Crystal, System, Theory, Remark, Result
clean (110) surface of tungsten, "reaction Si(nPr)Cl3 → SiC3H7* + Cl* + Cl* + Cl* (Si(nPr)Cl3 = trichloro(propyl)silane), slab cell with a surface area of 1.13 nm²", RPBE//r2SCAN+rVV10, "r2SCAN+rVV10 missed its lab check on barriers; a higher saddle may lie on the way; an approximate top, which may be no true saddle", transition-state energy relative to the adsorbed state 0.54 eV; transition-state energy relative to the separated reactants 1.07 eV
"bare Si0.5Ge0.5(100), with buckled dimers (p(2×2))", "reaction PH2(tBu) → PH2* + tBu* (PH2(tBu) = (tert-butyl)phosphine), 1.22 nm² cell", HSE06-D3(BJ)//r2SCAN+rVV10, r2SCAN+rVV10 missed its lab check on barriers; a lower path may exist; one random arrangement of the alloy, transition-state energy relative to the adsorbed state 2.91 eV; transition-state energy relative to the separated reactants 0.94 eV
a-Si:H with C_H = 10 at.% (simulation cell: H12Si108), "reaction Si-H + H2 → Si-H + H2 of one molecule with one Si-H bond, at one 1.5 Å bond picked for a low transition state, with the attacked Si bonded to 1 H and 3 Si, and the leaving H to 1 Si", r2SCAN on r2SCAN+rVV10 geometries, "barely checked against measurements; a learned potential made the glass; other bonds change too; probably about 0.2 eV too low, to judge by coupled cluster on molecules; the highest of 2 saddles; a higher saddle may lie on the way", activation energy relative to the molecule's lowest-energy state next to the bond 0.73 eV
amorphous SiO2 surface with an OH density of 4.1 nm⁻², "reaction PH3 → PH2* + H* (with the H going to the surface's O, opening one of the surface's Si-O bonds), slab cell with a surface area of 1.45 nm²", ωB97M-V//r2SCAN+rVV10, r2SCAN+rVV10 missed its lab check on barriers; one patch of a glass that a learned potential made; the slab has a lower form, transition-state energy relative to the adsorbed state 2.56 eV; transition-state energy relative to the separated reactants 2.10 eV
otherwise Cl-covered Ge(001)-2×1, "reaction B2H6(g) → BH3* + BH3(g) (dissociative adsorption) at the two atoms of one dimer (bare Ge and bare Ge), 2.56 nm² cell", rev-vdW-DF2//r2SCAN+rVV10, r2SCAN+rVV10 missed its lab check on barriers; the products lie above the transition state; the saddle covers only part of the step, forward reaction barrier from the adsorbed state 0.95 eV; transition-state energy relative to the separated reactants 0.45 eV; overall energy barrier including desorption (largest rise from any state to a later one) 1.41 eV
otherwise H-passivated Si(001)-2×1 surface, "reaction SiH3Cl(g) → SiH2Cl* + H* (dissociative adsorption) at the two atoms of one dimer (bare Si and bare Si), lateral cell area of 2.36 nm²", r2SCAN+rVV10, this method missed its lab check on barriers, forward reaction barrier from the adsorbed state 0.04 eV; transition-state energy relative to the separated reactants -0.38 eV; barrier for the reverse reaction 2.06 eV
hydroxylated α-Al2O3(0001) surface (15.3 bridging OH nm⁻²), "reaction O-H* + O-AlMe(OiPr)* → (O)2Al(OiPr)* + CH4 (later ligand exchange; following O-H* + AlMe2(OiPr) → O-AlMe(OiPr)* + CH4; the grafted Al is bonded to one O and one OH of the surface), lateral cell area of 1.37 nm²", RPBE//r2SCAN+rVV10, r2SCAN+rVV10 missed its lab check on barriers, "E_a 1.02 eV; E_a,rev (from adsorbed products) 1.97 eV"
(0001)-oriented GaN whose top Ga sites are 75% OH-covered and otherwise H2O-covered, "etch step *Ga + *OH + HF(g) + H2O(g) → *Ga-F + H2O(g) + H2O(g) (HF turning OH into H2O, with H2O as the proton's relay), A = 1.05 nm² per surface cell", r2SCAN+rVV10, "not checked against measurements; a barrierless path may exist; a lower path may exist; other bonds change too; the polar slab has an unscreened field; the surface is metastable, as it has a lower form", intrinsic barrier from the adsorbed state 0.49 eV; overall barrier including desorption (largest rise from any state to a later one) 1.18 eV
a-MgSiO3, "reaction Si-O + H2O → Si-OH + H-O of one molecule with one Si-O bond, at the bond with the lowest TS energy found", r2SCAN+rVV10, "barely checked against measurements; a learned potential made the glass; probably about 0.2 eV too low, to judge by coupled cluster on molecules; the search is unsure in glasses with a metal; the attacked bond doesn't fully break; includes the molecule's move from another atom, where it may react more easily", activation energy relative to the molecule's lowest-energy state next to the bond 0.49 eV
otherwise H-capped Si(001)-(2×1) slab in which one Ga replaces the other atom of the first atom's dimer, "reaction Cl* + H* → HCl(g) (recombinative desorption) at neighbouring atoms of two dimers in one row (Si-Cl and Si-H), hydrogen-free gallium atom, 2.36 nm² lateral cell", rev-vdW-DF2//r2SCAN+rVV10, r2SCAN+rVV10 missed its lab check on barriers; a lower path may exist, "E_a 2.70 eV; E_a,rev (from adsorbed products) -0.04 eV; overall energy barrier including desorption (largest rise from any state to a later one) 3.01 eV"
"hydrogenated amorphous silicon carbonitride (a-SiCN:H, 39 at.% H, Si36N22C28H54 cell)", "reaction Si-H + H2S → Si-SH + H2 of one molecule with one Si-H bond, at the bond with the lowest TS energy found", r2SCAN+rVV10, "barely checked against measurements; the glass is a bond-switching model; probably about 0.2 eV too low, to judge by coupled cluster on molecules", activation energy relative to the molecule's lowest-energy state next to the bond 1.77 eV
"amorphous WO3 with an OH density of 4.1 nm⁻², as a model of native W oxide", "reaction C3H9OSi* + H2 → C3H10OSi + H* at a full inhibitor layer of (dimethylamino)trimethylsilane (bound by SiMe3(NMe2) + H* → SiC3H9* + C2H7N; 2.7 per nm²), slab cell with a surface area of 1.46 nm²", ωB97M-V//r2SCAN+rVV10, r2SCAN+rVV10 missed its lab check on layers' densities and losses; one patch of a glass that a learned potential made, "transition-state energy relative to the adsorbed state 2.49 eV; transition-state energy relative to the separated reactants 2.39 eV; reaction energy with the products still adsorbed, referenced to the separated reactants 1.42 eV; reaction energy from the separated reactants to the separated products 1.77 eV; by-product desorption energy 0.35 eV"
fluorinated (-111)-oriented slab of monoclinic ZrO2 with 18.0 × 10¹⁴ fluorine atoms per cm², "ligand transfer F* + Hacac → acac* + HF, which hands acac to a top Zr atom (originally bonded to 5 F and 3 O), A = 1.33 nm² per surface cell", rev-vdW-DF2//r2SCAN+rVV10, "r2SCAN+rVV10 missed its lab check on barriers; the barrier may be largely the molecule's release from another site; the starting site has a lower form; the surface is metastable, as it has a lower form", intrinsic barrier from the adsorbed state 1.10 eV; transition-state energy relative to the separated reactants 0.02 eV
"fluorinated anatase TiO2(101), with 10.3 F per nm²", "ligand transfer F* + Si(CH3)4 → CH3* + SiF(CH3)3, which hands CH3 to a top Ti atom (originally bonded to 4 O and 2 F), 1.16 nm² cell", HSE06-D3(BJ)//r2SCAN+rVV10, r2SCAN+rVV10 missed its lab check on barriers, intrinsic barrier from the adsorbed state 2.07 eV; transition-state energy relative to the separated reactants 1.62 eV; reverse activation barrier relative to the adsorbed products 1.86 eV; overall barrier including desorption (largest rise from any state to a later one) 2.07 eV
clean Si(001)-(2×1) with a single subsurface Sn dopant atom just under the site, "reaction SiH4(g) → SiH3* + H* (dissociative adsorption) at the two atoms of one dimer (bare Si and bare Si), lateral cell area of 2.36 nm²", r2SCAN+rVV10, this method missed its lab check on barriers, forward reaction barrier from the adsorbed state 0.21 eV; transition-state energy relative to the separated reactants -0.18 eV; barrier for the reverse reaction 2.08 eV
4H-SiC(0001) surface with each topmost Si atom terminated by one H atom, "etch step (*C)3SiH + Br(g) → (*C)3Si• + HBr(g) (Br• taking H), 0.98 nm² slab model", HSE06-D3(BJ)//r2SCAN+rVV10 with a ωB97M-V cluster correction, r2SCAN+rVV10 missed its lab check on barriers; no saddle was found; on the hexagonally stacked one of this polytype's two terraces; semilocal DFT tends to lower or remove radicals' barriers, ΔE‡ relative to the adsorbed reactants 0.57 eV
amorphous Ta2O5 with 4.7 OH per nm², "reaction O-H* + Ru(EtCp)2 → O-Ru(EtCp)* + EtCpH (Ru(EtCp)2 = bis(ethylcyclopentadienyl)ruthenium) at a full inhibitor layer of (dimethylamino)trimethylsilane (bound by SiMe3(NMe2) + H* → SiC3H9* + C2H7N; 3.9 per nm²), 1.27 nm² cell", optB88-vdW//r2SCAN+rVV10, "not checked against measurements; crowded by its periodic images; from a constrained structure, not a true saddle; one patch of a glass that a learned potential made; the slab has a lower form", transition-state energy relative to the adsorbed state 6.84 eV
(0001) surface of β-Si3N4 covered by 6.0 NH2 and 6.0 NH per nm², "reaction N-H* + N-SiH2I* → (N)2SiH2* + HI (later ligand exchange; following N-H* + SiH2I2 → N-SiH2I* + HI; the grafted Si is bonded to one NH of the surface), lateral cell area of 1.50 nm²", ωB97M-V//r2SCAN+rVV10, r2SCAN+rVV10 missed its lab check on barriers, "E_a 0.66 eV; E_a,rev (from adsorbed products) 0.68 eV; overall energy barrier including desorption (largest rise from any state to a later one) 0.97 eV"
"AlN(10-10), with one NH2 on each top Al and one H on each top N", "reaction N-AlMe(OiPr)* + NH3 → N-Al(NH2)(OiPr)* + CH4 (co-reactant's ligand exchange; following N-H* + AlMe2(OiPr) → N-AlMe(OiPr)* + CH4; the grafted Al is bonded to one N and one NH2 of the surface), 0.93 nm² cell", ωB97M-V//r2SCAN+rVV10, r2SCAN+rVV10 missed its lab check on barriers; a lower path may exist, "forward reaction barrier from the adsorbed state 2.33 eV; transition-state energy relative to the separated reactants 1.93 eV; E_a,rev (from adsorbed products) 2.43 eV"
clean (110) surface of molybdenum, "reaction Hthd → thd* + H* (by O-H scission; Hthd = 2,2,6,6-tetramethyl-3,5-heptanedione (enol)), slab cell with a surface area of 1.54 nm²", r2SCAN+rVV10, this method missed its lab check on barriers, transition-state energy relative to the adsorbed state 0.60 eV; transition-state energy relative to the separated reactants -2.55 eV
hydroxylated rutile-phase SnO2(110) bearing 4.7 terminal and 4.7 bridging OH groups per nm², "reaction O-H* + InCl3 → O-InCl2* + HCl (first ligand exchange), lateral cell area of 1.29 nm²", r2SCAN+rVV10, this method missed its lab check on barriers; other bonds change too; sensitive to the slab's thickness, "forward reaction barrier from the adsorbed state 1.08 eV; transition-state energy relative to the separated reactants -0.77 eV; E_a,rev (from adsorbed products) 0.06 eV; overall energy barrier including desorption (largest rise from any state to a later one) 1.30 eV"
bare monoclinic HfO2(001), "etch step SF6(g) → 2 F (each on 2 Hf) + SF4 (on 1 O) (SF6 breaking its S-F bond), 1.06 nm² cell", rev-vdW-DF2//r2SCAN+rVV10, "not checked against measurements; the surface is metastable, as it has a lower form", "intrinsic barrier from the adsorbed state 0.85 eV; transition-state energy relative to the separated reactants 0.61 eV; reverse activation barrier, E_a,rev 3.81 eV; max_(i<j) (E_j − E_i) along the reaction path 0.85 eV"
"TiN(111) capped by 1 ML O in the next-layer N positions, with one in three O bearing H", "reaction O-H* + HfI4 → O-HfI3* + HI, slab cell with a surface area of 0.93 nm²", rev-vdW-DF2//r2SCAN+rVV10, r2SCAN+rVV10 missed its lab check on barriers, transition-state energy relative to the adsorbed state 0.63 eV; transition-state energy relative to the separated reactants -0.61 eV
a-Si2N2O with mixed termination (1.7 NH2 + 3.4 OH + 3.4 NH per nm²), "reaction N-H* + GeH4 → N-GeH3* + H2, slab cell with a surface area of 1.18 nm²", HSE06-D3(BJ)//r2SCAN+rVV10, r2SCAN+rVV10 missed its lab check on barriers; its edge-sharing tetrahedra may be unusually reactive; one patch of a glass that a learned potential made; the slab has a lower form, transition-state energy relative to the adsorbed state 1.84 eV; transition-state energy relative to the separated reactants 1.49 eV